First-principles data

WSi2 in Fddd
functional: SevenNet-l3i5 (machine-learned potential)
remark: doubtful: it relaxed to a cell whose proportions differ from the given one's by over 8%
maximum phonon frequency at Γ (simulation cell): 409.1 cm-1

Ti2Cd in C2/m
functional: DFT-PBEsol
maximum phonon frequency at Γ (simulation cell): 290.6 cm-1

W$_{4}$AlGa intermetallic in Cmmm
functional: PET-MAD-S 1.6 (machine-learned potential)
maximum phonon frequency at Γ (simulation cell): 332.0 cm-1
alloy formation enthalpy from the I4/mmm parent compounds W$_{2}$Al and W$_{2}$Ga: 1.341 meV atom⁻¹

MgCdTe2 in Cm
functional: DFT-r2SCAN
maximum phonon frequency at Γ (simulation cell): 259.1 cm-1

HfSn3S8 in P2
functional: DFT-r2SCAN
maximum phonon frequency at Γ (simulation cell): 361.9 cm-1
alloy formation enthalpy from the Pbcn parent compounds SnS$_{2}$ and HfS$_{2}$: 4.833 meV atom⁻¹

GaAlTe$_{3}$ (gallium aluminum telluride) in Cmc2$_{1}$
functional: vdW-DF2
maximum phonon frequency at Γ (simulation cell): 238.8 cm-1

Sr$_{4}$BrCl$_{7}$ in P-43m
functional: DFT-r2SCAN
maximum phonon frequency at Γ (simulation cell): 203.9 cm-1
alloy formation enthalpy from the Fm-3m parent compounds SrCl$_{2}$ and SrBr$_{2}$: 7.016 meV atom⁻¹

MnFeNi$_{4}$ intermetallic in Pmmm
functional: MEAM (force field)
remark: doubtful: it relaxed to a cell whose proportions differ from the given one's by over 8%
maximum phonon frequency at Γ (simulation cell): 295.7 cm-1